## NaS in #64, strained +2.25% in shear between [100] and [010]
HSE06 results
average nearest-neighbor distance: 2.444 Å
minimum first-shell distance around S: 2.116 Å
maximum distance from S to its first-shell neighbors: 2.116 Å